PBEsol ΔSCF on r²SCAN+rVV10 geometries gives a surface Zn atom (bonded to 3 O, and to N of the adsorbate; 1.2 Å below the adsorbate-free surface's top heavy atom; one of 2 alike) beside the adsorbed product of the step OH* + NH3 → NH2* + H2O on hydroxylated w-ZnO(0001) with a bridging OH coverage of 5.6 nm⁻² (at a coverage of 0.92/nm²) (remark: the slab has an unscreened polarization field; the slab's own field lowers the top's lines by roughly 0.2 eV against the substrate's; its calibration, in a metal, may not carry over; the product may have lower forms) a binding energy E_b of the zinc 2p3/2 level with respect to the vacuum level of the surface without adsorbates (calibrated to one measured line) of 1024.19 eV.